First-principles data

Cr4SnS8 (space group F-43m, #216); r2SCAN; density ρ 3.79 g/cm³; E_hull (compound itself excluded from the hull) 16 meV atom⁻¹; atomization energy per atom 4.03 eV atom⁻¹
half-Heusler TiPtSn; r2SCAN; lattice thermal conductivity along the a axis at 300 K from the Boltzmann transport equation with r2SCAN 18.57 W/(m·K); κ_lat,b (300 K, BTE, r2SCAN) 18.57 W/(m·K); lattice thermal conductivity along [001] at 300 K obtained by solving the BTE with r2SCAN force constants 18.57 W/(m·K); mean free path above which phonons carry half of the heat at 300 K (Boltzmann transport, r²SCAN) 143.8 nm; average LTC at 300 K excluding isotope scattering, from r2SCAN Boltzmann transport calculations 19.06 W/(m·K); proportion of heat-carrying phonon scattering due to four-phonon interactions in an r2SCAN BTE calculation at 300 K 4.5 %
ZrNbC2 (space group R-3m); r2SCAN; lowest principal value of ρe-ph at 300 K from the r2SCAN functional 20.34 micro-ohm cm; resistivity anisotropy ρ_max/ρ_min (r2SCAN) 1.19; phonon contribution to the resistivity at 77 K (Ziman formula, r2SCAN meta-GGA) 2.10 micro-ohm cm; r2SCAN relative temperature coefficient of the electron-phonon resistivity, d(ln ρ)/dT, at 300 K 0.449 % per K; electron transport lifetime τtr at 300 K (Drude model, r2SCAN) 6.6 fs; intraband plasma energy at the r2SCAN level 5.69 eV
ordered GaSe0.75S0.25 (space group P2_1/m, #11), temperature: 300; r²SCAN+rVV10; lattice thermal conductivity along [001] at 300 K obtained by solving the BTE with r2SCAN force constants 1.74 W/(m·K)
Ca2AgCoN2 (space group Pmmm, #47); r2SCAN; atomic volume 16.1 Å³/atom
Y4ZnS3 (space group I4/mmm); r2SCAN; total magnetic moment per atom 0.00 μ_B/atom
AuAsS (space group Pca2_1, #29); r²SCAN+rVV10; maximum directional lattice thermal conductivity at 300 K from the Boltzmann transport equation with r2SCAN 20.77 W/(m·K)
Nb3Mo (space group Fm-3m, #225); r2SCAN; E_form -0.06 eV atom⁻¹
LaScSi (space group I4/mmm); r2SCAN; atomic volume 25.7 Å³/atom
ZnAl5 (space group P-3m1); vdW-DF3-opt2; E_form 0.00 eV atom⁻¹
Sr2LaFe2O7 (space group I4/mmm, #139); r2SCAN; K0 150 GPa
CaNbO4 (space group P2_1/c, #14), (111) face; r2SCAN; ionization potential 5.80 eV
Ti2GaSb3 (space group P-4m2); r2SCAN; K0 98 GPa
CaF2 (space group Fm-3m, #225), temperature: 300; Boltzmann equation in PET-MAD, on a structure that the potential relaxed and DFT didn't; relative coherence contribution to the lattice thermal conductivity at 300 K (BTE, machine-learned potential) 5.56 %; proportion of heat-carrying phonon scattering due to 4-phonon interactions at 300 K (Peierls-Boltzmann equation, machine-learning force field) 12.5 %; thermal-conductivity-weighted median phonon mean free path at 300 K from the BTE with a machine-learning interatomic potential 7.6 nm; phonon thermal conductivity along a at 300 K from the BTE with MLIP force constants 8.97 W/(m·K); b-axis lattice thermal conductivity at 300 K (machine-learned interatomic potential, phonon BTE) 8.97 W/(m·K); κL,c(300 K) from MLIP + phonon BTE 8.97 W/(m·K); vs experiment: thermal conductivity = 10 W/(m K) (cubic), thermal conductivity = 9.7 W/(m K) (fluorite, 300 K)
CePd5Ag2 (space group I4/mmm, #139); r²SCAN+rVV10; E_form -0.47 eV atom⁻¹
CuMnGaSe3 (space group Cc); r2SCAN; calculated VBM–CBM gap 0.94 eV
double perovskite Ca2FeWO6; r²SCAN+U; K0 151 GPa
Pd2AgSi4 (space group R-3m, #166); r2SCAN; density ρ 6.18 g/cm³; E_hull (compound itself excluded from the hull) 224 meV atom⁻¹; atomization energy per atom 4.32 eV atom⁻¹; Fermi-level density of states 0.33 per eV per atom
Be2GeSiAs4 (space group I-4, #82); r2SCAN; E_form -0.27 eV atom⁻¹
Cu6MoO8 (space group Pm-3); r2SCAN; rigidity modulus 42 GPa; Young's modulus of elasticity 117 GPa
Mn3SnC (space group Pm-3m, #221); r2SCAN; rigidity modulus 62 GPa; Young's modulus of elasticity 153 GPa
ZrOTe (space group P4/nmm, #129); HSE06; calculated VBM–CBM gap 1.29 eV
Gd3NSe3 (space group Pnma, #62); r2SCAN; rigidity modulus 31 GPa; Young's modulus of elasticity 81 GPa
Sc2ZrCo9 (space group R-3m, #166); r2SCAN; density ρ 7.44 g/cm³; E_hull (compound itself excluded from the hull) 29 meV atom⁻¹; atomization energy per atom 4.88 eV atom⁻¹; Fermi-level density of states 1.09 per eV per atom